Within HISS, CoSeBr (C2/m) is found to have a calculated band gap of 2.15 eV.
Within GGA-PBEsol, PdIn2 (Fddd) is found to have a calculated band gap of 0.00 eV.
Within HSE06 hybrid DFT, the (100) surface of PdAuAg (C2) (6.9 Å film) is found to have a calculated band gap of 0.00 eV.
Within SG4, the (100) surface of CaPtCuGa2 (P4/nmm) (8.5 Å film) is found to have a calculated band gap of 0.00 eV.
Fe9Al2Ga (P-3m1) was studied in PBEsol+DMFT, where its calculated band gap equals 0.00 eV.
the LaCoGeN(100) surface (P4/nmm) (9.6 Å film) was studied in GGA-PBEsol, where its calculated band gap equals 0.00 eV.
The (100) surface of Ir3Se2Te4 (C2/m) (9.7 Å film) was studied in HSE06 hybrid DFT, where its calculated band gap equals 0.00 eV.
Within HSE06 hybrid DFT, a (10-10)-cut slab of Hf₃RhPd₂Al₃ (about 12 Å thick (on the ordered crystal's own axes), with Ag for the outermost Pd) is found to have a calculated band gap of 0.00 eV.
Within HSE03, the Li₂PbGeS₃Se(010) surface (Cm) (13.8 Å film) is found to have a calculated band gap of 2.60 eV.
Within sX-LDA, MoSTe (Pmmn) is found to have a calculated band gap of 0.99 eV.
Within HSE03+SOC, NbWMo3 (I4mm) is found to have a calculated band gap of 0.00 eV.
A (001)-cut slab of manganese(IV) oxide (about 10 Å thick) was studied in GGA-PBEsol (remark: not the ground state), where its calculated band gap equals 0.00 eV.